Computed values

formula; space group; theory; result
tetragonal W2SiC; P4/mmm; PBE; "D_calc 12.81 g/cc; average nearest-neighbor distance 2.357 Å; a-axis lattice constant 3.333 Å; cell parameter along the c axis 4.756 Å; average of the 6 shortest interatomic distances from the W site 2.364 Å"
monoclinic WMo2HfTe8; Pm; PBE+D3(BJ); "D_calc 8.831 g/cc; average nearest-neighbor distance 2.750 Å; a-axis lattice constant 6.504 Å; lattice parameter b 3.472 Å; cell parameter along the c axis 13.15 Å; angle between the a and c axes of the conventional cell 94.06 degrees"
tetragonal SnSrHf2O6; P4/mmm; PBEsol; "D_calc 7.986 g/cc; average nearest-neighbor distance 2.214 Å; a-axis lattice constant 5.786 Å; cell parameter along the c axis 4.095 Å; average of the 12 shortest interatomic distances from the Sn site 2.907 Å"
Cr3Nb2WN6; Cmmm; PBEsol; "D_calc 8.832 g/cc; average nearest-neighbor distance 2.102 Å; a-axis lattice constant 4.263 Å; lattice parameter b 12.79 Å; cell parameter along the c axis 4.205 Å; average of the 6 shortest interatomic distances from the Cr site 2.122 Å"